At the HSE12s level, an Al substitutional on Co (site 3 of 3) in tricobalt tellurate (space group No. 146) (1 in 12) (remark: not the ground state) shows a M_tot per cell of 32.25 μ_B and a max. atomic spin moment ms of 2.722 μ_B.
At the r2SCAN+rVV10 level, Ta4NbFe (space group C2/m) shows a magnetic moment per atom of 0.09 μ_B/atom.
According to LDA, InTaO3 (space group No. 12) (remark: doubtful) has a harmonic average of the effective mass of holes over crystal directions of 1.694 m_0.
According to HSE12s, a (010) slab of TiAlNb2C4 (space group No. 12) (4.6 Å film) has a workfunction of 4.35 eV.
According to HSE06, a (100) slab of Hf2IrSi2 (space group No. 127) (12.4 Å film) has a calculated energy gap of 0.00 eV.
According to HSEsol, TaSn2 (space group No. 140) has a density of electronic states g(E) within roughly 0.4 eV on either side of the Fermi level of 0.465 states/eV per atom.
According to GGA-PBEsol, Ca2NiZn7 (space group No. 115) (remark: doubtful) has a density of electronic states g(E) within roughly 0.4 eV on either side of the Fermi level of 0.453 states/eV per atom.
According to GGA-PBEsol, a (0001) film of BaSn3 (about 8 Å thick, with Pb for the outermost Sn) (remark: doubtful) has a density of electronic states g(E) within roughly 0.2 eV on either side of the Fermi level of 0.671 states/eV per atom.